{"formula": "MgCoCl4·8H2O", "sg": "P-1", "xc": "r²SCAN+U+rVV10 shifted to the HSE06 gap", "photon energy hν at the 1 per micron onset of direct absorption [eV]": 5.58, "theoretical absorption onset energy minus bandgap [eV]": 0.72, "photon energy hν at the 10 per micron onset of direct absorption [eV]": 6.54, "direct absorption coefficient at 589 nm [per μm]": 0.00, "ideal solar conversion efficiency of a 0.5 micron thick PV cell without phonon-assisted absorption [%]": 0.0}
{"formula": "Zr10GeSb6", "sg": "P-31m", "xc": "r²SCAN", "remark": "metallic, and in good metals electrons carry most of the heat", "K/G": 1.90, "longitudinal sound velocity vL [km/s]": 5.17, "shear wave velocity [km/s]": 2.88, "average sound velocity [km/s]": 3.20, "characteristic Debye temperature Θ [K]": 341, "minimum lattice contribution to the thermal conductivity [W/(m·K)]": 0.78}